We ran r²SCAN on aluminum substituted on an Mo site at the coincidence interface of tetragonal MoSi₂(110) with Si-terminated 3C-polytype SiC(111) (solute at its lowest-energy site, one per 0.71 nm², with SiC strained -2% and -2.3% to fit a 4:9 surface-cell match at 0.1° rotation) (remark: an idealized interface, with no sites tried inside the SiC) and found that its shortest Al-Si distance from the solute is 2.58 Å, its shortest Al-Mo distance from the solute is 3.06 Å, its shortest Al-C distance from the solute is 3.14 Å, its Bader charge of the Al solute is 1.55 e and its Voronoi volume of the Al solute is 15.5 Å³.